{"compound": "gas-phase reaction TiCp2Cl2 + SiH4 → TiCp2HCl + SiH3Cl", "method": "r²SCAN-D4//PBE0-D3(BJ)", "remark": "not checked against measurements", "one-step enthalpic barrier at 298 K, measured from the isolated reactants [kJ/mol]": 115.9}
{"compound": "gas-phase reaction HfCp2Cl2 + Si(OH)(NH2)3 → Hf(OSi(NH2)3)CpCl2 + CpH", "system": "second reactant: a molecular model of a silanol on nitride; surface modeled: silicon nitride", "method": "ωB97M-V//ωB97X-D3(BJ)", "remark": "not checked against measurements; another of the model's groups binds in the highest saddle, which may lie too low", "enthalpy of activation at 298 K (singlet pathway, from separated reactants) [kJ/mol]": 28.5}